Relaxed structures from a DFT study of N on O's site near the interface of amorphous Al2O3 on amorphous In3GaZn2O8

They can include metastable forms and reference structures, such as a clean host or a free molecule. Learned potentials proposed many of the starting structures, and made any amorphous part.

A periodic cell (Al52Ga10In30NO157Zn20, charge +1), relaxed in r2SCAN:
270
Lattice="11 0 0 0 11 0 0 0 26.1985" pbc="T T T"
O 7.532 9.492 0.235
O 0.291 10.092 0.211
In 8.21 3.512 0.421
O 5.518 7.184 0.606
Zn 3.55 0.346 0.739
In 2.546 3.748 0.656
Zn 6.906 0.249 0.79
O 9.225 5.171 0.983
Ga 5.719 5.297 1.046
In 3.438 7.459 1.086
O 1.292 7.752 1.132
In 9.383 9.115 1.083
O 5.965 3.181 1.151
O 3.849 5.218 1.421
In 0.086 6.032 1.391
Zn 0.033 2.389 1.634
O 9.164 2.215 1.708
O 3.261 9.683 1.714
O 3.283 2.015 1.909
Zn 1.327 9.726 1.948
O 1.04 3.944 2.25
O 5.861 0.086 2.425
O 9.47 7.473 2.375
O 0.861 0.778 2.6
O 8.873 10.499 2.615
O 6.534 5.64 2.741
Zn 8.474 5.708 2.703
In 5.325 2.094 2.794
O 3.946 7.265 3.136
Zn 4.15 5.178 3.427
Ga 2.358 1.511 3.49
Zn 8.881 2.687 3.547
In 4.324 9.453 3.522
Ga 10.334 0.069 3.575
O 0.604 6.477 3.573
O 0.258 9.415 3.619
O 7.16 1.939 3.933
O 9.461 4.476 3.978
Ga 10.234 7.701 4.086
O 4.716 3.5 4.22
O 6.174 8.927 4.235
In 7.298 10.691 4.168
O 3.618 0.371 4.269
In 0.674 4.406 4.292
Zn 2.342 7.1 4.283
In 6.462 6.884 4.562
O 10.051 1.493 4.665
O 2.669 5.262 4.823
O 1.787 2.538 4.915
O 8.582 7.108 4.973
O 3 8.707 5.194
Zn 1.231 9.467 5.325
In 6.337 2.829 5.636
O 8.914 10.156 5.593
O 6.889 4.939 5.654
O 10.925 8.036 5.854
O 6.435 0.498 6.04
In 8.985 4.955 6.022
Zn 4.372 0.44 6.054
In 3.17 3.838 6.176
O 5.163 6.854 6.21
O 0.126 4.755 6.287
In 9.201 0.996 6.56
Zn 1.197 1.559 6.566
O 4.527 2.313 6.633
O 8.185 2.908 6.756
In 8.971 8.379 6.83
O 1.27 10.611 6.827
Zn 0.435 6.487 7.019
In 3.933 8.214 7.078
Zn 5.877 5.423 7.269
O 9.386 6.376 7.589
O 4.384 10.257 7.622
O 10.675 1.826 7.684
O 2.122 2.847 7.782
O 1.856 7.626 7.811
O 7.194 8.708 7.87
O 4.196 4.644 8.033
In 6.511 10.734 8.049
Ga 0.987 9.339 8.107
O 8.404 0.585 8.547
O 10.262 8.974 8.645
In 3.981 2.457 8.718
In 7.768 2.793 8.826
O 6.856 4.792 8.873
O 5.947 1.684 8.98
O 4.424 7.924 9.149
In 0.413 3.021 9.158
Zn 8.607 5.688 9.191
O 9.484 3.967 9.693
In 6.574 8.054 9.744
O 1.895 9.517 9.721
Zn 2.274 7.431 9.788
In 4.02 10.035 9.852
O 3.226 0.995 10.024
In 4.744 5.205 9.972
O 6.182 10.088 10.21
Ga 10.178 8.105 10.323
In 9.24 0.308 10.44
O 8.525 7.232 10.403
Zn 1.452 0.258 10.501
O 10.965 1.44 10.64
O 1.712 3.786 10.558
O 0.518 6.909 10.681
O 4.535 3.262 10.754
Zn 5.914 1.742 10.949
O 7.945 1.969 10.946
O 6.038 6.425 11.019
O 3.189 6.269 11.059
O 9.904 9.599 11.413
Ga 2.941 2.755 11.671
In 8.992 3.561 11.726
In 1.394 5.369 11.95
O 4.053 9.33 11.889
Zn 7.911 6.847 12.289
In 4.62 7.309 12.283
O 1.974 0.034 12.362
Zn 5.772 10.164 12.617
O 5.568 1.076 12.67
N 2.22 1.428 12.844
O 10.712 3.574 12.794
O 6.427 8.283 12.812
O 8.047 4.963 12.865
Ga 0.41 1.804 13.048
O 2.782 4.122 12.983
O 10.091 0.518 13.32
In 2.624 9.417 13.449
Ga 10.068 9.541 13.366
O 8.978 7.964 13.523
O 0.53 5.727 13.885
O 3.44 7.491 13.915
O 0.688 8.684 13.898
Ga 6.115 1.932 14.173
O 5.813 3.787 14.241
O 7.933 2.417 14.402
Zn 3.975 4.322 14.365
Al 7.605 4.256 14.446
Al 10.928 4.187 14.597
In 7.332 8.563 14.676
O 6.423 10.426 14.655
O 0.37 2.429 14.862
Al 0.66 7.171 14.858
O 9.41 9.943 15.189
In 9.347 1.075 15.326
O 9.33 4.423 15.457
O 7.264 5.737 15.478
O 3.109 9.465 15.525
Al 3.653 7.623 15.739
O 4.054 5.75 15.836
O 5.337 1.558 15.888
O 1.946 6.908 16.024
O 10.275 7.213 15.985
O 5.622 7.694 15.954
O 3.037 3.46 16.173
Al 6.181 0.04 16.272
Al 8.851 6.173 16.251
O 0.709 4.378 16.372
Al 5.719 5.872 16.424
Al 1.21 2.581 16.493
Al 2.367 5.191 16.529
Al 9.854 8.883 16.505
Al 2.028 10.363 16.512
O 7.824 0.428 16.819
O 2.049 1.056 16.756
O 8.163 8.143 16.752
Al 4.555 2.829 16.89
O 0.443 9.654 16.963
O 10.384 2.037 17.092
O 5.67 4.19 17.236
Al 9.577 3.64 17.316
O 5.522 9.826 17.38
Al 6.516 8.23 17.512
O 8.816 5.259 17.781
O 3.778 7.77 17.806
O 7.937 2.946 17.86
O 6.492 6.4 18.048
Al 7.134 4.503 18.212
O 2.684 10.252 18.216
O 2.381 5.328 18.308
Al 7.846 1.266 18.355
O 4.191 2.016 18.398
Al 4.16 9.364 18.388
O 1.456 2.695 18.556
Al 2.535 1.185 18.676
Al 0.842 9.647 18.727
Al 2.644 6.959 18.899
O 10.25 3.619 19.08
O 6.416 0.627 19.176
Al 10.824 1.892 19.216
Al 1.088 4.411 19.203
O 1.306 8.042 19.204
O 10.11 9.165 19.199
O 6.755 8.575 19.263
O 0.823 0.307 19.392
O 9.263 0.931 19.363
O 0.036 5.838 19.465
Al 7.149 6.854 19.761
O 7.42 4.8 19.944
Al 9.385 5.119 19.865
Al 10.611 7.505 19.925
Al 5.033 1.595 19.959
O 8.875 6.894 20.028
O 4.483 9.394 20.16
Al 9.394 10.406 20.235
Al 6.322 10.039 20.322
O 3.292 0.96 20.377
O 3.398 6.779 20.489
O 1.843 4.324 20.878
O 5.875 6.451 20.935
O 5.851 2.881 20.962
O 0.43 1.995 21.06
O 7.917 10.247 21.078
Al 4.759 7.811 21.311
Al 0.913 0.301 21.372
O 5.495 0.418 21.379
Al 6.076 4.683 21.358
O 2.014 9.891 21.466
Al 3.73 10.556 21.465
O 9.778 4.703 21.569
Al 2.904 5.542 21.642
O 0.057 7.53 21.636
O 10.393 10.463 21.65
O 6.099 8.847 21.976
Al 1.292 3.11 22.055
O 4.31 4.62 22.219
Al 6.456 1.719 22.306
Al 1.628 8.224 22.37
Al 0.022 5.812 22.491
O 3.533 8.295 22.567
O 8.121 2.33 22.668
O 1.795 6.343 22.747
Al 7.492 9.616 22.674
O 7.128 4.884 22.848
Al 8.78 4.151 22.948
O 2.701 2.465 22.982
O 0.947 0.524 23.319
O 0.546 4.066 23.293
O 3.902 10.944 23.274
O 8.942 8.953 23.442
Al 10.41 10.069 23.363
O 6.949 0.121 23.547
Al 4.081 3.433 23.517
O 5.526 2.419 23.681
O 9.73 5.922 23.731
Al 2.57 0.902 23.84
O 0.714 8.905 23.841
O 4.936 6.467 24.066
Al 6.485 5.792 24.246
Al 4.071 7.933 24.202
Al 8.522 1.58 24.251
Al 5.337 10.829 24.332
Al 9.178 7.424 24.395
O 9.794 0.363 24.527
O 9.291 3.383 24.584
O 7.483 7.162 24.821
O 5.311 9.126 24.808
Al 0.026 3.856 24.954
O 3.95 3.396 25.299
O 2.743 8.057 25.328
Al 0.458 0.622 25.368
O 2.271 0.6 25.508
O 7.413 1.8 25.635
Al 5.633 2.597 25.591
O 6.534 4.634 25.587
Al 0.957 8.444 25.606
O 5.127 0.78 25.82
O 10.213 7.795 25.762
Al 6.482 8.246 25.823
O 0.402 2.339 25.857
O 0.991 4.957 25.944

A periodic cell (Al52Ga10In30NO157Zn20, charge +1), relaxed in r2SCAN:
270
Lattice="11 0 0 0 11 0 0 0 26.1985" pbc="T T T"
O 7.526 9.477 0.249
O 0.293 10.068 0.214
In 8.209 3.502 0.42
O 5.516 7.17 0.62
Zn 3.557 0.335 0.749
In 2.539 3.725 0.679
Zn 6.91 0.243 0.795
O 9.239 5.142 1.018
Ga 5.715 5.278 1.048
In 3.434 7.447 1.082
O 1.287 7.726 1.147
In 9.384 9.109 1.088
O 5.95 3.171 1.159
O 3.842 5.205 1.427
In 0.1 5.993 1.42
O 9.149 2.228 1.734
Zn 0.027 2.354 1.668
O 3.246 9.673 1.72
O 3.272 2.002 1.927
Zn 1.308 9.733 1.965
O 1.028 3.921 2.293
O 5.863 0.106 2.427
O 9.468 7.463 2.373
O 0.841 0.746 2.649
O 8.877 10.503 2.621
O 6.555 5.631 2.728
Zn 8.491 5.698 2.722
In 5.306 2.106 2.815
O 3.939 7.255 3.134
Zn 4.117 5.201 3.432
Ga 2.342 1.49 3.503
In 4.312 9.451 3.517
Zn 8.882 2.715 3.56
O 0.571 6.439 3.603
O 0.252 9.392 3.64
Ga 10.295 0.035 3.677
O 7.149 1.972 3.941
O 9.491 4.491 4.074
Ga 10.226 7.699 4.08
O 4.699 3.538 4.24
O 6.17 8.957 4.228
In 7.299 10.714 4.151
O 3.65 0.384 4.268
Zn 2.31 7.096 4.252
In 0.656 4.377 4.372
In 6.466 6.907 4.51
O 10.055 1.549 4.675
O 2.607 5.261 4.833
O 1.784 2.528 4.93
O 8.574 7.141 4.967
O 2.959 8.703 5.157
Zn 1.2 9.453 5.374
O 9.017 10.221 5.517
O 6.892 4.97 5.613
In 6.365 2.864 5.651
O 10.927 8.015 5.854
Zn 4.45 0.393 6.037
O 6.529 0.504 6.069
In 3.234 3.812 6.113
In 8.955 5.018 6.081
O 5.099 6.849 6.084
O 0.136 4.709 6.533
In 9.173 1.074 6.57
Zn 1.218 1.517 6.581
O 4.565 2.264 6.598
O 8.179 2.986 6.808
In 8.996 8.46 6.799
O 1.357 10.608 6.856
In 3.886 8.178 7.014
Zn 0.418 6.554 7.099
Zn 5.845 5.487 7.201
O 9.386 6.475 7.59
O 4.431 10.185 7.575
O 10.701 1.81 7.706
O 2.158 2.822 7.741
O 7.211 8.718 7.809
O 4.172 4.669 7.901
O 1.815 7.733 7.897
In 6.555 10.75 8.09
Ga 1.005 9.485 8.239
O 8.426 0.623 8.539
In 3.984 2.417 8.649
In 0.312 3.51 8.691
O 10.256 9.11 8.667
O 6.788 4.946 8.816
In 7.681 2.914 8.89
O 5.959 1.741 8.989
O 4.467 7.755 9.037
Zn 8.533 5.817 9.177
O 9.393 4.123 9.544
In 6.587 7.987 9.669
In 4.552 5.395 9.838
O 1.936 9.629 9.848
In 4.104 9.841 9.767
Zn 2.097 7.495 9.87
O 3.677 0.856 10.118
O 1.462 4.438 10.173
O 6.195 9.995 10.155
In 9.359 0.534 10.396
O 8.492 7.332 10.421
Ga 10.07 8.317 10.37
O 10.848 2.1 10.598
O 4.201 3.407 10.557
O 0.405 7.183 10.836
Zn 5.501 1.668 10.905
O 7.982 2.063 10.921
O 5.948 6.432 10.999
Zn 2.062 0.204 11.064
O 3.084 6.416 11.117
Ga 2.445 3.239 11.242
N 1.064 1.829 11.363
O 9.921 9.831 11.442
In 9.167 3.598 11.63
O 3.998 9.363 11.908
In 1.175 5.609 12.03
Zn 7.853 6.824 12.286
In 4.592 7.322 12.323
O 5.57 1.08 12.665
O 10.753 4.057 12.731
Zn 5.74 10.162 12.665
O 2.644 4.144 12.835
O 7.989 4.937 12.752
O 6.398 8.267 12.851
O 2.187 0.306 13.101
Ga 0.762 1.484 13.231
O 8.985 7.988 13.45
Ga 10.069 9.557 13.422
O 10.184 0.537 13.479
In 2.651 9.408 13.569
O 3.43 7.49 13.983
O 0.686 8.737 14.017
Ga 6.056 1.989 14.145
O 0.773 5.831 14.106
O 5.735 3.833 14.191
Zn 3.869 4.329 14.232
Al 7.586 4.276 14.344
O 7.866 2.445 14.406
Al 0.004 4.273 14.508
O 0.777 2.633 14.648
In 7.361 8.561 14.685
O 6.397 10.403 14.654
Al 0.717 7.27 15.041
O 9.32 9.9 15.213
In 9.188 1.04 15.317
O 9.385 4.469 15.353
O 7.271 5.719 15.438
O 3.145 9.421 15.648
O 4.028 5.715 15.816
Al 3.68 7.607 15.812
O 5.295 1.552 15.854
O 10.255 7.248 16.047
O 5.606 7.658 15.961
O 3.013 3.457 16.167
Al 8.875 6.126 16.2
O 1.971 6.957 16.226
Al 6.125 0.028 16.259
Al 1.24 2.576 16.409
Al 5.716 5.827 16.385
O 0.662 4.35 16.497
Al 2.01 10.351 16.528
Al 2.356 5.179 16.562
Al 9.792 8.901 16.578
O 2.052 1.047 16.747
O 7.766 0.404 16.828
O 10.393 2.051 16.782
O 8.113 8.154 16.76
Al 4.54 2.826 16.871
O 0.413 9.669 16.976
Al 9.679 3.643 17.228
O 5.69 4.154 17.202
O 5.501 9.822 17.392
Al 6.471 8.198 17.514
O 8.85 5.226 17.732
O 7.996 2.923 17.8
O 3.848 7.741 17.874
O 6.506 6.355 18.025
Al 7.174 4.469 18.161
O 2.657 10.245 18.243
Al 7.851 1.268 18.346
O 2.429 5.278 18.344
O 4.192 2.003 18.388
Al 4.144 9.363 18.402
O 1.433 2.628 18.606
Al 2.542 1.169 18.68
Al 0.836 9.628 18.739
Al 2.652 6.933 18.896
O 10.252 3.555 19.049
O 6.43 0.629 19.187
Al 1.101 4.374 19.184
O 1.302 8.015 19.195
O 10.093 9.131 19.178
O 9.291 0.913 19.33
O 6.74 8.542 19.264
Al 10.854 1.879 19.369
O 0.041 5.79 19.449
O 0.804 0.266 19.462
Al 7.151 6.814 19.731
Al 9.388 5.07 19.842
O 7.432 4.757 19.91
Al 10.612 7.46 19.906
Al 5.038 1.584 19.956
O 8.879 6.849 20.003
O 4.483 9.39 20.171
Al 9.406 10.384 20.226
Al 6.325 10.018 20.314
O 3.301 0.948 20.379
O 3.388 6.765 20.501
O 1.835 4.294 20.886
O 5.879 6.422 20.918
O 5.851 2.865 20.966
O 0.419 1.96 21.139
O 7.923 10.229 21.066
Al 6.083 4.661 21.345
Al 4.763 7.788 21.303
Al 0.916 0.254 21.417
O 5.501 0.402 21.385
O 2.03 9.865 21.493
Al 3.742 10.547 21.471
O 9.785 4.665 21.556
Al 2.901 5.519 21.641
O 0.063 7.499 21.619
O 10.387 10.427 21.663
O 6.103 8.823 21.975
Al 1.302 3.1 22.085
O 4.307 4.601 22.223
Al 6.453 1.707 22.31
Al 1.635 8.19 22.374
Al 0.018 5.788 22.483
O 3.541 8.254 22.576
O 8.121 2.31 22.672
Al 7.493 9.598 22.665
O 7.129 4.865 22.842
O 1.789 6.312 22.753
Al 8.785 4.135 22.948
O 2.704 2.443 23.003
O 0.54 4.046 23.314
O 3.91 10.924 23.285
O 0.954 0.483 23.352
O 8.931 8.923 23.444
Al 10.398 10.028 23.378
Al 4.083 3.423 23.53
O 6.955 0.1 23.553
O 5.528 2.407 23.69
O 9.715 5.901 23.714
O 0.704 8.863 23.843
Al 2.581 0.879 23.861
O 4.933 6.431 24.094
Al 6.488 5.766 24.247
Al 4.073 7.903 24.21
Al 8.513 1.552 24.254
Al 5.344 10.802 24.34
Al 9.172 7.398 24.399
O 9.787 0.335 24.53
O 9.287 3.365 24.591
O 7.481 7.135 24.834
O 5.312 9.099 24.815
Al 0.023 3.823 24.973
O 3.947 3.378 25.312
O 2.739 8.037 25.332
Al 0.457 0.598 25.367
O 2.273 0.594 25.529
O 7.413 1.782 25.645
Al 5.629 2.579 25.6
O 6.541 4.612 25.592
Al 0.949 8.414 25.614
O 5.127 0.76 25.823
O 10.205 7.776 25.765
Al 6.484 8.225 25.833
O 0.381 2.307 25.881
O 0.989 4.923 25.964

A periodic cell (Al52Ga10In30NO157Zn20, charge -1), relaxed in r2SCAN:
270
Lattice="11 0 0 0 11 0 0 0 26.1985" pbc="T T T"
O 7.557 9.475 0.23
O 0.358 10.07 0.206
In 8.253 3.524 0.411
In 2.567 3.739 0.646
O 5.554 7.164 0.635
Zn 6.988 0.239 0.837
Zn 3.632 0.332 0.784
O 9.217 5.187 1.046
O 5.987 3.188 1.148
Ga 5.739 5.268 1.069
In 3.474 7.443 1.111
In 9.41 9.114 1.076
O 1.323 7.727 1.16
O 3.858 5.216 1.416
In 0.086 6.03 1.435
Zn 0.057 2.428 1.631
O 9.193 2.241 1.72
O 3.281 9.663 1.732
O 3.288 2.036 1.902
Zn 1.35 9.729 1.961
O 1.051 3.977 2.281
O 5.842 0.079 2.418
O 9.434 7.495 2.391
O 8.826 10.537 2.54
O 0.868 0.803 2.561
In 5.334 2.098 2.776
O 6.512 5.635 2.777
Zn 8.441 5.736 2.763
O 3.918 7.244 3.177
Zn 4.11 5.169 3.438
Ga 10.307 0.107 3.475
Ga 2.334 1.578 3.481
Zn 8.859 2.723 3.55
O 0.547 6.504 3.613
O 0.211 9.447 3.588
In 4.268 9.457 3.574
O 7.156 1.947 3.922
O 9.424 4.496 4.042
O 4.731 3.51 4.149
Ga 10.153 7.731 4.104
O 3.542 0.39 4.245
In 7.229 10.692 4.167
In 0.634 4.428 4.326
Zn 2.288 7.112 4.29
O 6.106 8.903 4.285
O 10.052 1.496 4.6
In 6.354 6.846 4.647
O 1.769 2.603 4.906
O 2.645 5.285 4.853
O 8.493 7.109 4.98
O 2.889 8.745 5.177
Zn 1.125 9.506 5.348
In 6.286 2.888 5.604
O 8.8 10.163 5.555
O 6.814 4.992 5.748
O 10.78 8.119 5.854
O 6.276 0.51 5.96
Zn 4.262 0.555 6.027
In 8.927 4.939 6.107
O 0.113 4.847 6.309
O 5.003 6.794 6.292
In 3.067 4.008 6.355
In 9.199 1.017 6.48
Zn 1.131 1.664 6.527
O 4.46 2.452 6.584
O 8.123 2.897 6.687
In 8.812 8.391 6.818
O 0.999 10.717 6.799
Zn 0.314 6.589 7.035
In 3.839 8.284 7.066
O 10.573 2.085 7.525
Zn 5.808 5.441 7.461
O 9.339 6.422 7.644
O 4.227 10.34 7.561
O 1.683 7.832 7.745
O 2.102 2.839 7.818
O 7.041 8.681 7.867
In 6.381 10.712 7.959
Ga 0.797 9.522 8.15
O 8.325 0.509 8.343
O 4.145 4.652 8.273
In 4.048 2.466 8.681
O 10.055 9.139 8.728
In 7.801 2.749 8.816
O 6.957 4.722 8.839
O 5.96 1.64 8.893
O 4.308 8.065 9.103
In 0.411 2.941 9.206
Zn 8.678 5.556 9.28
O 9.494 3.806 9.747
Zn 1.933 7.554 9.679
In 6.357 8.013 9.764
O 1.7 9.592 9.772
O 3.145 0.972 9.885
In 3.884 10.007 9.887
In 9.204 0.056 10.151
O 6.042 10.12 10.188
O 10.87 1.217 10.316
Ga 9.949 8.023 10.286
In 4.393 5.013 10.414
O 8.293 7.187 10.36
O 0.254 6.792 10.482
O 1.933 3.579 10.59
O 7.968 1.674 10.845
O 4.607 2.99 10.822
O 2.909 6.494 10.817
Zn 1.348 0.168 10.852
Zn 6.017 1.413 10.896
O 5.763 6.425 11.072
Ga 3.005 2.201 11.398
O 9.754 9.496 11.464
In 1.428 5.329 11.808
In 9.162 3.02 11.876
O 3.732 9.374 11.974
Zn 7.574 6.448 12.134
O 10.825 4.07 12.376
N 2.179 0.9 12.468
In 4.182 7.228 12.453
O 7.885 4.579 12.61
O 3.518 5.04 12.647
O 5.411 1.027 12.68
Zn 5.484 10.102 12.793
O 6.01 8.219 12.913
O 9.993 1.468 13.252
Ga 9.901 8.934 13.254
O 8.657 7.57 13.41
Ga 0.803 1.434 13.576
O 0.651 8.517 13.557
In 2.424 9.823 13.594
O 0.99 5.693 13.944
Al 10.963 4.301 14.098
O 3.017 7.68 14.126
Ga 5.948 1.958 14.151
O 5.692 3.797 14.294
Al 7.511 4.214 14.298
O 7.742 2.402 14.435
Zn 3.914 4.523 14.379
O 1.025 2.978 14.598
In 7.165 8.45 14.616
Al 1.064 7.224 14.743
O 6.397 10.405 14.662
O 1.071 0.034 14.771
O 9.389 9.901 14.791
O 9.472 4.53 15.002
In 9.18 1.044 15.173
O 7.294 5.739 15.343
O 10.333 7.293 15.671
O 3.09 9.56 15.746
O 5.282 1.55 15.906
O 4.065 5.877 15.905
Al 9.044 6.052 15.886
Al 3.591 7.756 15.908
O 5.629 7.749 15.996
O 3.085 3.594 16.171
Al 9.853 8.929 16.245
Al 6.18 0.05 16.266
Al 1.253 2.688 16.345
O 1.902 6.936 16.286
Al 1.791 10.612 16.343
Al 5.781 5.927 16.396
O 10.435 2.125 16.577
O 8.173 8.382 16.638
Al 2.413 5.252 16.683
O 7.859 0.403 16.781
O 2.097 1.258 16.907
Al 4.61 2.907 16.879
O 0.724 4.306 17.03
O 0.285 9.744 17.006
O 5.776 4.235 17.186
Al 9.819 3.62 17.341
O 5.536 9.889 17.43
O 8.944 5.22 17.477
Al 6.595 8.316 17.505
O 8.077 2.932 17.774
O 3.821 7.843 17.873
O 6.642 6.447 17.98
Al 7.314 4.52 18.068
Al 7.939 1.278 18.313
Al 4.083 9.491 18.345
O 2.578 10.362 18.265
O 4.264 2.136 18.423
O 2.584 5.335 18.448
Al 2.62 1.26 18.7
Al 0.821 9.668 18.733
O 1.467 2.608 18.949
Al 2.702 7.007 18.947
Al 1.137 4.404 19.077
O 6.497 0.675 19.16
O 10.218 3.534 19.151
O 1.34 8.057 19.217
O 6.857 8.595 19.261
O 10.145 9.121 19.334
O 9.325 0.959 19.37
O 0.064 5.796 19.443
Al 10.9 1.904 19.589
O 0.705 0.219 19.657
Al 7.234 6.856 19.697
O 7.522 4.785 19.843
Al 5.12 1.63 19.945
Al 9.458 5.068 19.949
Al 10.668 7.478 19.933
O 8.94 6.835 20.062
O 4.541 9.435 20.14
Al 6.398 10.067 20.276
Al 9.511 10.431 20.28
O 3.405 0.969 20.372
O 3.443 6.834 20.544
O 1.833 4.387 20.932
O 5.946 6.452 20.875
O 5.938 2.904 20.967
O 7.983 10.278 21.071
O 0.405 1.954 21.344
Al 6.153 4.698 21.308
Al 4.829 7.835 21.287
O 5.59 0.438 21.383
Al 0.918 0.236 21.531
Al 3.809 10.579 21.468
O 9.857 4.655 21.631
O 0.157 7.464 21.648
O 2.095 9.906 21.583
Al 2.955 5.561 21.656
O 10.383 10.443 21.804
O 6.164 8.848 21.972
Al 1.378 3.149 22.101
O 4.37 4.622 22.206
Al 6.514 1.741 22.299
Al 1.706 8.205 22.404
Al 0.126 5.787 22.535
O 3.624 8.295 22.591
Al 7.558 9.618 22.648
O 8.177 2.318 22.7
O 7.189 4.888 22.828
O 1.898 6.352 22.83
O 2.771 2.441 22.999
Al 8.831 4.125 22.983
O 3.998 10.958 23.294
O 0.654 4.089 23.36
O 1.019 0.462 23.474
Al 4.145 3.439 23.51
O 8.948 8.904 23.491
Al 10.414 9.996 23.479
O 7.039 0.11 23.584
O 5.594 2.431 23.687
O 9.803 5.899 23.764
Al 2.665 0.893 23.896
O 0.737 8.835 23.877
O 4.979 6.434 24.107
Al 6.528 5.761 24.244
Al 4.119 7.906 24.219
Al 8.527 1.502 24.265
Al 9.213 7.38 24.429
Al 5.418 10.803 24.358
O 9.822 0.329 24.6
O 9.341 3.377 24.613
O 5.36 9.099 24.824
O 7.526 7.107 24.862
Al 0.066 3.858 24.979
O 3.994 3.396 25.293
Al 0.543 0.615 25.367
O 2.795 8.043 25.355
O 2.363 0.627 25.572
Al 5.678 2.595 25.593
O 6.574 4.602 25.581
Al 1.004 8.409 25.635
O 7.458 1.79 25.665
O 5.188 0.772 25.83
O 10.243 7.775 25.797
Al 6.52 8.211 25.838
O 0.469 2.341 25.87
O 1 4.965 25.988
